Relaxed structures from a DFT study of these cases:
- interstitial C in PdSi (Pnma)
- interstitial C next to a vacancy of Si in PdSi (Pnma)
- the rearranged defect that replaces one Pd with C in PdSi (Pnma)
- the rearranged defect that replaces one Si with C in PdSi (Pnma)

They can include metastable forms and reference structures, such as a clean host or a free molecule. Learned potentials proposed many of the starting structures, and made any amorphous part.

A periodic cell (CPd96Si96), relaxed in r2SCAN:
193
Lattice="-11.1662 10.3421 0 11.1662 10.3421 0 0 10.3421 -12.2719" pbc="T T T"
Si 1.818 12.916 -11.839
Si -3.765 16.353 -11.825
Si 1.798 16.365 -11.834
Si -9.305 19.822 -11.797
Si -3.763 19.822 -11.827
Si 1.795 19.822 -11.829
Si 7.433 23.22 -11.85
Si -3.765 23.292 -11.825
Si 1.798 23.28 -11.834
Si 1.818 26.728 -11.839
Si -3.733 26.766 -11.85
Si 7.094 19.822 -11.545
Pd 0.056 11.207 -11.056
Pd -5.56 14.621 -11.104
Pd 0.013 14.608 -11.115
Pd 5.606 14.682 -11.104
Pd 5.579 18.038 -11.084
Pd -5.549 18.089 -11.098
Pd 0.012 18.086 -11.106
Pd -5.549 21.556 -11.098
Pd 0.012 21.559 -11.106
Pd 5.579 21.607 -11.084
Pd 0.013 25.036 -11.115
Pd 0.056 28.438 -11.056
Pd -2.771 14.622 -10.386
Pd 2.805 14.648 -10.383
Pd -8.336 18.085 -10.364
Pd -2.77 18.09 -10.387
Pd 2.807 18.098 -10.382
Pd 2.807 21.547 -10.382
Pd -8.336 21.56 -10.364
Pd -2.77 21.555 -10.387
Pd -2.771 25.023 -10.386
Pd 2.805 24.997 -10.383
Pd -2.785 11.29 -10.236
Pd 8.381 18.013 -10.236
Si 4.612 12.946 -9.654
Si -0.98 16.348 -9.67
Si -6.554 16.356 -9.654
Si -6.559 19.822 -9.652
Si -0.976 19.822 -9.664
Si -0.98 23.297 -9.67
Si -0.971 9.48 -9.609
Si -0.977 12.927 -9.613
Si 4.583 16.343 -9.614
Si 4.581 19.822 -9.642
Si 4.583 23.302 -9.614
Si -0.977 26.718 -9.613
Si -4.606 14.647 -8.769
Si 0.98 14.647 -8.769
Si 6.56 14.656 -8.769
Si -4.593 18.094 -8.763
Si 0.98 18.097 -8.773
Si 0.98 21.547 -8.773
Si -4.593 21.551 -8.763
Si 0.98 24.998 -8.769
Si 0.997 11.21 -8.733
Si -10.169 18.093 -8.733
Si 6.54 18.08 -8.718
Si 6.54 21.565 -8.718
Pd -2.805 16.361 -8.059
Pd -2.804 19.822 -8.059
Pd -2.805 23.284 -8.059
Pd -2.803 9.48 -7.998
Pd 2.78 9.48 -8.028
Pd 2.776 12.935 -8.031
Pd -2.81 12.979 -7.968
Pd 8.356 16.323 -7.968
Pd -8.391 16.367 -8.031
Pd 2.762 16.374 -8.029
Pd 2.767 19.822 -8.031
Pd 2.762 23.271 -8.029
Pd -0.01 9.48 -7.289
Pd -5.612 12.943 -7.286
Pd -0.013 12.94 -7.292
Pd 5.557 12.932 -7.321
Pd -5.609 16.371 -7.321
Pd -0.015 16.374 -7.321
Pd 5.554 16.359 -7.286
Pd -5.598 19.822 -7.32
Pd -0.018 19.822 -7.326
Pd 5.563 19.822 -7.307
Pd -0.015 23.27 -7.321
Pd -0.013 26.705 -7.292
Si -1.81 7.745 -6.57
Si -1.81 11.216 -6.57
Si 3.758 11.207 -6.585
Si 9.363 14.622 -6.558
Si -7.4 14.65 -6.566
Si -1.803 14.681 -6.558
Si 3.766 14.653 -6.566
Si -7.408 18.096 -6.585
Si -1.799 18.092 -6.624
Si 3.774 18.096 -6.578
Si 3.774 21.549 -6.578
Si -1.799 21.553 -6.624
Si -3.774 9.48 -5.68
Si 1.805 9.48 -5.68
Si -3.775 12.942 -5.666
Si 1.81 12.942 -5.689
Si 7.383 12.966 -5.735
Si -3.783 16.336 -5.735
Si -9.356 16.361 -5.689
Si 1.808 16.381 -5.695
Si 7.391 16.361 -5.666
Si -3.775 19.822 -5.723
Si 1.813 19.822 -5.703
Si 1.808 23.264 -5.695
Pd 0.009 7.74 -4.957
Pd -5.557 11.212 -4.964
Pd 0.009 11.22 -4.957
Pd 5.578 11.208 -4.989
Pd -5.588 18.094 -4.989
Pd 0.024 18.11 -4.985
Pd 5.61 18.09 -4.964
Pd 0.024 21.534 -4.985
Pd 0.018 4.287 -4.948
Pd 5.595 14.645 -4.95
Pd -5.571 14.657 -4.95
Pd 0.018 14.674 -4.948
Pd -2.789 18.038 -4.359
Pd -2.789 21.607 -4.359
Pd 2.792 7.745 -4.239
Pd -2.771 7.756 -4.231
Pd -2.771 11.204 -4.231
Pd 2.792 11.215 -4.239
Pd -8.364 14.637 -4.231
Pd 8.392 14.633 -4.227
Pd -2.775 14.669 -4.227
Pd 2.803 14.666 -4.231
Pd 2.823 18.102 -4.25
Pd 2.823 21.542 -4.25
Si -0.985 6.015 -3.507
Si -6.527 9.48 -3.518
Si -0.978 9.48 -3.514
Si 4.563 9.48 -3.539
Si -6.557 12.928 -3.501
Si -0.985 12.946 -3.507
Si 4.585 12.929 -3.512
Si 10.18 12.893 -3.514
Si -6.581 16.373 -3.512
Si -0.986 16.409 -3.514
Si 4.609 16.374 -3.501
Si -0.978 19.822 -3.516
Si 6.523 11.23 -2.684
Si -4.643 18.072 -2.684
Si 1.008 18.119 -2.655
Si 1.008 21.526 -2.655
Si 0.97 4.27 -2.606
Si -4.594 7.744 -2.619
Si 0.969 7.746 -2.622
Si -4.594 11.217 -2.619
Si 0.969 11.215 -2.622
Si 6.589 14.625 -2.609
Si -4.578 14.677 -2.609
Si 0.97 14.69 -2.606
Pd 8.128 9.48 -2.306
Pd -2.803 6.026 -1.892
Pd 2.761 6.018 -1.897
Pd -8.301 9.48 -1.895
Pd -2.802 9.48 -1.894
Pd 2.74 9.48 -1.904
Pd 8.356 12.836 -1.894
Pd -8.387 12.911 -1.894
Pd -2.803 12.935 -1.892
Pd 2.761 12.942 -1.897
Pd 2.779 16.391 -1.894
Pd -2.81 16.467 -1.894
Pd -0.022 2.507 -1.185
Pd -0.027 6.012 -1.174
Pd -5.575 9.48 -1.166
Pd -0.022 9.48 -1.171
Pd 5.471 9.48 -1.205
Pd -5.585 12.949 -1.167
Pd -0.027 12.948 -1.174
Pd 5.564 12.92 -1.175
Pd -5.602 16.383 -1.175
Pd 5.581 16.353 -1.167
Pd -0.022 16.453 -1.185
Pd 0.161 19.822 -1.213
Si -1.815 4.27 -0.463
Si 3.745 7.746 -0.451
Si 3.745 11.214 -0.451
Si -1.815 14.69 -0.463
Si 3.773 4.306 -0.445
Si -7.363 7.75 -0.435
Si -1.809 7.752 -0.447
Si -7.363 11.211 -0.435
Si -1.809 11.209 -0.447
Si 3.773 14.655 -0.445
C 8.585 9.48 -0.277
Si 9.371 11.138 -0.326
Si -1.795 18.165 -0.326

A periodic cell (CPd96Si95), relaxed in r2SCAN:
192
Lattice="-11.1662 10.3421 0 11.1662 10.3421 0 0 10.3421 -12.2719" pbc="T T T"
Si 1.807 12.946 -11.84
Si -3.771 16.369 -11.837
Si 1.831 16.386 -11.838
Si -9.366 19.829 -11.839
Si -3.771 19.829 -11.837
Si 1.831 19.811 -11.838
Si 7.405 19.802 -11.808
Si -3.768 23.284 -11.839
Si 1.807 23.252 -11.84
Si 7.398 23.255 -11.839
Si -3.761 26.738 -11.808
Si 1.8 26.71 -11.839
Pd 0.012 11.21 -11.103
Pd -5.569 14.642 -11.124
Pd 0.02 14.663 -11.102
Pd -5.571 18.099 -11.128
Pd 0.026 18.099 -11.103
Pd 0.02 21.534 -11.102
Pd -5.569 21.555 -11.124
Pd 0.012 24.987 -11.103
Pd -0.003 28.441 -11.109
Pd 5.602 14.593 -11.027
Pd 5.618 18.099 -11.031
Pd 5.602 21.605 -11.027
Pd -2.769 14.637 -10.392
Pd 2.805 14.658 -10.373
Pd -8.371 18.099 -10.4
Pd -2.77 18.099 -10.391
Pd 2.812 18.099 -10.353
Pd 2.805 21.54 -10.373
Pd 8.392 21.541 -10.37
Pd -8.367 21.568 -10.396
Pd -2.769 21.56 -10.392
Pd -2.774 24.999 -10.37
Pd 2.799 24.972 -10.396
Pd 8.405 18.099 -10.334
Si -6.587 16.365 -9.703
Si -6.587 19.832 -9.703
Si -0.983 9.484 -9.642
Si -0.98 12.936 -9.641
Si 4.595 12.898 -9.622
Si -0.977 16.381 -9.647
Si 4.607 16.357 -9.62
Si -0.977 19.816 -9.647
Si 4.607 19.84 -9.62
Si -0.98 23.261 -9.641
Si 4.595 23.3 -9.622
Si -0.983 26.714 -9.642
Si 0.968 11.218 -8.768
Si -4.599 14.619 -8.795
Si 0.979 14.663 -8.755
Si -10.193 18.099 -8.777
Si -4.605 18.099 -8.798
Si 0.983 18.099 -8.752
Si 0.979 21.534 -8.755
Si -4.599 21.578 -8.795
Si 0.968 24.979 -8.768
Si 6.573 14.645 -8.727
Si 6.58 18.099 -8.721
Si 6.573 21.552 -8.727
Pd 2.754 9.506 -8.075
Pd -8.412 16.35 -8.075
Pd -2.804 9.496 -8.011
Pd -2.808 12.936 -8.02
Pd 2.772 12.916 -8.016
Pd -2.804 16.379 -8.048
Pd 2.774 16.365 -8.015
Pd 8.362 16.359 -8.011
Pd -2.804 19.818 -8.048
Pd 2.774 19.832 -8.015
Pd -2.808 23.261 -8.02
Pd 2.772 23.282 -8.016
Pd -5.611 16.325 -7.423
Pd -5.611 19.873 -7.423
Pd -0.015 9.479 -7.308
Pd -5.602 12.94 -7.286
Pd -0.016 12.94 -7.299
Pd 5.564 12.916 -7.286
Pd -0.023 16.389 -7.296
Pd 5.567 16.374 -7.283
Pd -0.023 19.808 -7.296
Pd 5.567 19.823 -7.283
Pd -0.016 23.257 -7.299
Pd -0.015 26.718 -7.308
Si -7.47 18.099 -6.683
Si -1.808 7.757 -6.574
Si -1.808 11.217 -6.565
Si 3.779 11.182 -6.568
Si 3.776 14.636 -6.566
Si 9.358 14.638 -6.565
Si -7.387 14.673 -6.568
Si -1.809 14.661 -6.574
Si 3.77 18.099 -6.567
Si -1.809 21.536 -6.574
Si 3.776 21.561 -6.566
Si -1.876 18.099 -6.51
Si -3.794 16.368 -5.75
Si -3.794 19.83 -5.75
Si -3.77 9.49 -5.676
Si 1.822 9.468 -5.698
Si 1.804 12.914 -5.673
Si 7.371 12.895 -5.663
Si -3.795 12.961 -5.663
Si -9.344 16.387 -5.698
Si 1.807 16.371 -5.68
Si 7.396 16.365 -5.676
Si 1.807 19.826 -5.68
Si 1.804 23.283 -5.673
Pd -5.577 18.099 -5.316
Pd 0.014 4.309 -4.96
Pd 0.02 7.757 -4.962
Pd -5.567 11.219 -4.95
Pd 0.014 11.204 -4.96
Pd 5.599 14.637 -4.95
Pd 5.599 18.099 -4.951
Pd 5.597 11.094 -4.94
Pd 0.005 14.679 -4.949
Pd -5.569 14.761 -4.94
Pd -0.034 18.099 -4.943
Pd 0.005 21.519 -4.949
Pd 2.873 7.757 -4.278
Pd 2.811 11.192 -4.26
Pd -8.355 14.663 -4.26
Pd -2.77 7.757 -4.237
Pd -2.776 11.219 -4.233
Pd 2.803 14.633 -4.237
Pd 8.39 14.636 -4.233
Pd -2.792 14.692 -4.235
Pd -3.057 18.099 -4.167
Pd 2.803 18.099 -4.239
Pd -2.792 21.506 -4.235
Pd 2.803 21.564 -4.237
Si -0.977 6.033 -3.511
Si -6.567 9.489 -3.511
Si -0.977 9.48 -3.511
Si -0.985 12.94 -3.516
Si 4.616 12.871 -3.523
Si 10.181 12.915 -3.516
Si -6.55 12.984 -3.523
Si -1.051 16.414 -3.504
Si 4.599 16.366 -3.511
Si -1.051 19.783 -3.504
Si 4.877 9.254 -3.348
Si -6.289 16.602 -3.348
C -5.127 18.099 -3.222
Si 1.037 7.757 -2.653
Si 1.012 4.332 -2.629
Si -4.599 7.757 -2.623
Si 6.546 11.142 -2.597
Si -4.605 11.217 -2.623
Si 1.012 11.181 -2.629
Si 0.978 14.649 -2.623
Si 6.561 14.638 -2.623
Si -4.621 14.713 -2.597
Si 0.969 18.099 -2.631
Si 0.978 21.548 -2.623
Pd -2.799 6.032 -1.895
Pd 2.838 6.078 -1.908
Pd 2.838 9.435 -1.908
Pd -8.396 9.49 -1.902
Pd -2.799 9.481 -1.895
Pd -2.808 12.946 -1.898
Pd 2.784 12.885 -1.905
Pd 8.359 12.909 -1.898
Pd -8.382 12.97 -1.905
Pd 2.77 16.366 -1.902
Pd 8.357 9.522 -1.848
Pd -2.81 16.334 -1.848
Pd -0.011 2.6 -1.181
Pd 0.016 6.046 -1.186
Pd -5.599 9.485 -1.184
Pd 0.016 9.467 -1.186
Pd -5.601 12.942 -1.175
Pd -0.011 12.913 -1.181
Pd 5.565 12.914 -1.175
Pd -0.014 16.377 -1.176
Pd 5.567 16.37 -1.184
Pd -0.014 19.82 -1.176
Pd 5.531 5.981 -1.008
Pd 5.531 9.532 -1.008
Si -1.802 4.305 -0.455
Si -7.401 7.757 -0.463
Si -1.795 7.757 -0.451
Si -7.398 11.226 -0.465
Si -1.802 11.208 -0.455
Si 3.768 14.63 -0.465
Si -1.849 18.099 -0.458
Si 3.801 4.326 -0.432
Si 3.822 7.757 -0.393
Si 3.801 11.188 -0.432
Si 9.361 11.203 -0.442
Si -1.805 14.652 -0.442

A periodic cell (CPd96Si95), relaxed in r2SCAN:
192
Lattice="-11.1662 10.3421 0 11.1662 10.3421 0 0 10.3421 -12.2719" pbc="T T T"
Si 7.401 19.792 -11.856
Si -3.765 26.748 -11.856
Si 1.807 12.932 -11.84
Si -3.78 16.364 -11.826
Si 1.781 16.38 -11.791
Si -9.352 19.822 -11.84
Si -3.78 19.833 -11.826
Si 1.781 19.817 -11.791
Si 7.399 23.24 -11.839
Si -3.767 23.3 -11.839
Si 1.807 23.265 -11.84
Si 1.814 26.717 -11.84
Pd 0.018 11.195 -11.103
Pd -5.566 14.625 -11.129
Pd 0.012 14.633 -11.098
Pd -5.566 18.099 -11.124
Pd 0 18.099 -11.089
Pd 5.606 18.099 -11.055
Pd -5.566 21.573 -11.129
Pd 0.012 21.564 -11.098
Pd 0.018 25.002 -11.103
Pd 0 28.441 -11.119
Pd 5.603 14.62 -11.037
Pd 5.603 21.577 -11.037
Pd -2.769 14.63 -10.391
Pd 2.802 14.649 -10.366
Pd -8.358 18.099 -10.392
Pd -2.781 18.099 -10.379
Pd 8.399 18.099 -10.363
Pd 2.802 21.548 -10.366
Pd 8.393 21.523 -10.375
Pd -8.359 21.554 -10.395
Pd -2.769 21.567 -10.391
Pd -2.774 25.017 -10.375
Pd 2.807 24.985 -10.395
Pd 2.798 18.099 -10.348
Si -6.574 16.36 -9.696
Si -0.978 16.364 -9.651
Si -6.574 19.838 -9.696
Si -0.978 19.833 -9.651
Si -0.985 9.471 -9.649
Si -0.983 12.911 -9.641
Si 4.596 12.911 -9.63
Si 4.604 16.367 -9.627
Si 4.604 19.83 -9.627
Si -0.983 23.287 -9.641
Si 4.596 23.286 -9.63
Si -0.985 26.726 -9.649
Si 0.98 11.2 -8.768
Si -4.592 14.602 -8.803
Si 0.98 14.637 -8.757
Si -10.191 18.099 -8.786
Si -4.603 18.099 -8.781
Si -4.592 21.596 -8.803
Si 0.98 21.56 -8.757
Si 0.98 24.997 -8.768
Si 6.575 14.652 -8.737
Si 0.979 18.099 -8.743
Si 6.577 18.099 -8.743
Si 6.575 21.546 -8.737
Pd 2.765 9.487 -8.058
Pd -8.401 16.368 -8.058
Pd -2.805 9.485 -8.018
Pd -2.801 12.924 -8.021
Pd 2.773 12.912 -8.02
Pd -2.793 16.368 -8.047
Pd 2.782 16.361 -8.021
Pd 8.361 16.37 -8.018
Pd -2.793 19.829 -8.047
Pd 2.782 19.837 -8.021
Pd -2.801 23.273 -8.021
Pd 2.773 23.285 -8.02
Pd -5.589 16.302 -7.427
Pd -5.589 19.895 -7.427
Pd -0.017 9.47 -7.31
Pd -5.597 12.933 -7.297
Pd -0.01 12.916 -7.299
Pd 5.569 12.923 -7.297
Pd -0.007 16.362 -7.309
Pd 5.572 16.377 -7.293
Pd -0.007 19.835 -7.309
Pd 5.572 19.821 -7.293
Pd -0.01 23.282 -7.299
Pd -0.017 26.727 -7.31
Si -1.817 7.757 -6.567
Si -1.808 11.205 -6.565
Si 3.783 11.185 -6.577
Si -1.799 14.65 -6.578
Si 3.779 14.637 -6.572
Si -7.383 14.671 -6.577
Si 9.358 14.65 -6.565
Si -7.403 18.099 -6.638
Si -1.776 18.099 -6.596
Si 3.778 18.099 -6.581
Si -1.799 21.547 -6.578
Si 3.779 21.56 -6.572
Si -3.77 9.489 -5.678
Si 1.808 9.461 -5.71
Si 1.821 12.892 -5.673
Si 7.379 12.889 -5.67
Si -3.788 12.966 -5.67
Si -9.359 16.394 -5.71
Si -3.759 16.372 -5.729
Si 1.824 16.364 -5.691
Si 7.396 16.366 -5.678
Si -3.759 19.826 -5.729
Si 1.824 19.834 -5.691
Si 1.821 23.306 -5.673
Pd -5.376 18.099 -5.362
Pd 0.02 4.318 -4.958
Pd 5.601 11.136 -4.956
Pd -5.564 11.213 -4.957
Pd 0.02 11.195 -4.958
Pd 5.603 14.642 -4.957
Pd -5.565 14.719 -4.956
Pd 0.024 14.657 -4.958
Pd 0.073 18.099 -4.985
Pd 5.599 18.099 -4.955
Pd 0.024 21.541 -4.958
Pd 0.003 7.757 -4.948
Pd -2.699 18.099 -4.322
Pd -2.782 7.757 -4.227
Pd 2.742 7.757 -4.249
Pd 2.83 11.128 -4.242
Pd -2.782 11.229 -4.234
Pd 2.817 14.631 -4.24
Pd 8.385 14.626 -4.234
Pd -8.336 14.727 -4.242
Pd -2.779 14.699 -4.242
Pd 2.828 18.099 -4.241
Pd -2.779 21.499 -4.242
Pd 2.817 21.567 -4.24
Si -1.006 6.021 -3.501
C 4.865 7.757 -3.548
Si -6.558 9.489 -3.513
Si -1.006 9.492 -3.501
Si -0.984 12.938 -3.518
Si 4.619 12.897 -3.518
Si 10.182 12.917 -3.518
Si -6.547 12.959 -3.518
Si -0.994 16.408 -3.514
Si 4.608 16.366 -3.513
Si -0.994 19.789 -3.514
Si 4.664 9.512 -3.321
Si -6.503 16.343 -3.321
Si 0.975 4.314 -2.631
Si -4.603 7.757 -2.617
Si 0.931 7.757 -2.602
Si 6.578 11.089 -2.596
Si -4.607 11.236 -2.619
Si 0.975 11.199 -2.631
Si 6.56 14.619 -2.619
Si 0.991 14.651 -2.632
Si -4.588 14.766 -2.596
Si 1.002 18.099 -2.634
Si 0.991 21.547 -2.632
Pd -2.822 6.017 -1.889
Pd -8.38 9.49 -1.902
Pd -2.822 9.496 -1.889
Pd 8.379 9.511 -1.874
Pd 2.78 12.891 -1.91
Pd 8.358 12.889 -1.899
Pd -8.386 12.964 -1.91
Pd -2.808 12.966 -1.899
Pd -2.787 16.345 -1.874
Pd 2.786 16.365 -1.902
Pd 2.713 6.014 -1.835
Pd 2.713 9.499 -1.835
Pd -0.016 2.577 -1.181
Pd -0.041 6.022 -1.158
Pd -5.599 9.493 -1.181
Pd -0.041 9.491 -1.158
Pd -0.016 12.936 -1.181
Pd 5.568 12.876 -1.183
Pd -5.598 12.98 -1.183
Pd 0.006 16.377 -1.184
Pd 5.567 16.363 -1.181
Pd 0.006 19.821 -1.184
Pd 5.491 5.992 -1.035
Pd 5.491 9.521 -1.035
Si -1.818 4.281 -0.451
Si -7.39 7.757 -0.457
Si -7.388 11.232 -0.467
Si -1.818 11.233 -0.451
Si 3.778 14.623 -0.467
Si -1.841 18.099 -0.492
Si 3.783 4.309 -0.41
Si -1.823 7.757 -0.444
Si 3.773 7.757 -0.396
Si 3.783 11.204 -0.41
Si 9.365 11.185 -0.439
Si -1.801 14.67 -0.439

A periodic cell (CPd95Si96), relaxed in r2SCAN:
192
Lattice="-11.1662 10.3421 0 11.1662 10.3421 0 0 10.3421 -12.2719" pbc="T T T"
Si 1.803 12.934 -11.842
Si -3.781 16.373 -11.823
Si 1.792 16.372 -11.808
Si -9.343 19.82 -11.829
Si -3.781 19.824 -11.823
Si 1.792 19.825 -11.808
Si 7.406 19.807 -11.844
Si -3.78 23.282 -11.831
Si 1.803 23.264 -11.842
Si 7.386 23.258 -11.831
Si -3.76 26.732 -11.844
Si 1.823 26.72 -11.829
Pd 0.017 11.184 -11.099
Pd 0.013 14.639 -11.1
Pd -5.563 14.655 -11.111
Pd 5.601 14.68 -11.101
Pd -5.563 18.099 -11.089
Pd 0.006 18.099 -11.088
Pd 5.6 18.099 -11.091
Pd -5.563 21.543 -11.111
Pd 5.601 21.517 -11.101
Pd 0.013 21.558 -11.1
Pd 0.017 25.014 -11.099
Pd 0.029 28.441 -11.09
Pd -2.77 14.637 -10.383
Pd 2.805 14.643 -10.368
Pd -8.337 18.099 -10.363
Pd -2.79 18.099 -10.369
Pd 2.799 18.099 -10.368
Pd 8.398 18.099 -10.373
Pd 8.393 21.533 -10.385
Pd -8.348 21.572 -10.414
Pd -2.77 21.56 -10.383
Pd 2.805 21.555 -10.368
Pd -2.774 25.006 -10.385
Pd 2.818 24.968 -10.414
Si 4.606 12.936 -9.654
Si 4.606 23.261 -9.654
Si -0.972 9.468 -9.636
Si -0.979 12.911 -9.649
Si -6.561 16.369 -9.612
Si -0.983 16.367 -9.649
Si 4.595 16.38 -9.639
Si -6.561 19.829 -9.612
Si -0.983 19.831 -9.649
Si 4.595 19.817 -9.639
Si -0.979 23.286 -9.649
Si -0.972 26.73 -9.636
Si 1.008 11.188 -8.764
Si -4.592 14.602 -8.797
Si 0.98 14.636 -8.759
Si 6.563 14.653 -8.761
Si 6.57 18.099 -8.761
Si 6.563 21.544 -8.761
Si -4.592 21.595 -8.797
Si 0.98 21.562 -8.759
Si 1.008 25.009 -8.764
Si -10.129 18.099 -8.739
Si -4.63 18.099 -8.731
Si 0.978 18.099 -8.75
Pd 2.744 9.528 -8.059
Pd -8.422 16.327 -8.059
Pd -2.807 9.483 -8.029
Pd -2.801 12.904 -8.032
Pd 2.778 12.914 -8.026
Pd -2.806 16.379 -8.046
Pd 2.775 16.366 -8.027
Pd 8.359 16.372 -8.029
Pd -2.806 19.819 -8.046
Pd 2.775 19.831 -8.027
Pd -2.801 23.293 -8.032
Pd 2.778 23.283 -8.026
Pd -0.01 9.464 -7.305
Pd -5.601 12.931 -7.302
Pd -0.011 12.908 -7.31
Pd 5.565 12.924 -7.302
Pd -5.581 16.283 -7.295
Pd -0.014 16.357 -7.311
Pd 5.565 16.38 -7.308
Pd -0.014 19.84 -7.311
Pd 5.565 19.818 -7.308
Pd -5.581 19.915 -7.295
Pd -0.011 23.289 -7.31
Pd -0.01 26.733 -7.305
Si -1.814 7.757 -6.575
Si -1.801 11.191 -6.568
Si 3.772 11.162 -6.57
Si -1.812 14.646 -6.582
Si 3.771 14.641 -6.578
Si -7.394 14.694 -6.57
Si 9.366 14.664 -6.568
Si -1.808 18.099 -6.6
Si 3.766 18.099 -6.579
Si -1.812 21.551 -6.582
Si 3.771 21.557 -6.578
Si -6.319 18.099 -5.959
Si -3.774 9.482 -5.692
Si 1.853 9.454 -5.735
Si -3.775 12.922 -5.695
Si 1.822 12.9 -5.688
Si 7.391 12.934 -5.695
Si -3.731 16.329 -5.711
Si -9.313 16.401 -5.735
Si 1.807 16.371 -5.692
Si 7.392 16.373 -5.692
Si 1.807 19.826 -5.692
Si -3.731 19.868 -5.711
Si 1.822 23.297 -5.688
Pd 0.03 4.34 -4.964
Pd 0.002 7.757 -4.966
Pd -5.571 11.201 -4.963
Pd 0.03 11.173 -4.964
Pd 0.029 14.635 -4.967
Pd 5.595 14.655 -4.963
Pd 0.005 18.099 -4.972
Pd 5.598 18.099 -4.962
Pd 0.029 21.562 -4.967
Pd 5.608 11.183 -4.934
Pd -5.558 14.672 -4.934
Pd 2.732 7.757 -4.266
Pd -2.786 18.099 -4.306
Pd -2.788 7.757 -4.234
Pd -2.778 11.209 -4.236
Pd 2.815 11.164 -4.236
Pd -2.757 14.616 -4.234
Pd 2.81 14.642 -4.24
Pd 8.389 14.646 -4.236
Pd -8.351 14.691 -4.236
Pd 2.809 18.099 -4.243
Pd -2.757 21.581 -4.234
Pd 2.81 21.556 -4.24
C -6.105 18.099 -4.121
Si -0.989 6.04 -3.502
Si -6.566 9.48 -3.512
Si -0.989 9.473 -3.502
Si -6.566 12.927 -3.513
Si -0.971 12.911 -3.515
Si 4.6 12.928 -3.513
Si 10.195 12.945 -3.515
Si -0.97 16.371 -3.517
Si 4.6 16.375 -3.512
Si -0.97 19.827 -3.517
Si 4.582 9.491 -3.449
Si -6.585 16.364 -3.449
Si -4.639 18.099 -2.75
Si 0.969 4.318 -2.628
Si -4.605 7.757 -2.623
Si 0.947 7.757 -2.616
Si -4.604 11.216 -2.62
Si 0.969 11.195 -2.628
Si 6.565 11.181 -2.627
Si 6.563 14.639 -2.62
Si -4.601 14.675 -2.627
Si 0.985 14.659 -2.628
Si 0.987 18.099 -2.635
Si 0.985 21.539 -2.628
Pd -2.817 6.028 -1.889
Pd 2.748 6.019 -1.864
Pd -8.384 9.478 -1.897
Pd -2.817 9.485 -1.889
Pd 2.748 9.494 -1.864
Pd 8.349 9.481 -1.926
Pd -8.392 12.946 -1.902
Pd -2.806 12.935 -1.891
Pd 2.774 12.91 -1.902
Pd 8.36 12.92 -1.891
Pd -2.817 16.374 -1.926
Pd 2.782 16.377 -1.897
Pd -0.02 2.574 -1.179
Pd -0.034 6.034 -1.157
Pd 5.566 9.441 -1.178
Pd -5.601 9.479 -1.175
Pd -0.034 9.479 -1.157
Pd -0.02 12.939 -1.179
Pd 5.566 12.9 -1.175
Pd -5.601 12.955 -1.175
Pd -5.6 16.414 -1.178
Pd -0.008 16.386 -1.173
Pd 5.565 16.376 -1.175
Pd -0.008 19.811 -1.173
Si -7.385 11.215 -0.461
Si 3.781 14.64 -0.461
Si -1.806 18.099 -0.451
Si -1.813 4.301 -0.445
Si 3.772 4.309 -0.425
Si -7.389 7.757 -0.431
Si -1.824 7.757 -0.432
Si 3.759 7.757 -0.435
Si -1.813 11.212 -0.445
Si 3.772 11.204 -0.425
Si 9.36 11.184 -0.45
Si -1.806 14.671 -0.45
